Computed values

According to LAK on r²SCAN geometries, a Zn atom (bonded to 4 O; 3.54 Å from the defect) at interstitial H (charge -1; as H on metal; nearest metals Zn at 1.6 Å, Ga at 1.7 Å, Zn at 3.0 Å, Zn at 3.2 Å and Ga at 3.3 Å) in am-InGaZnO4 (remark: such values missed their lab check; a learned potential made the glass; usually not the lowest form at this charge) has a ⁶⁷Zn NMR quadrupolar coupling parameter C_Q of -18.2 MHz.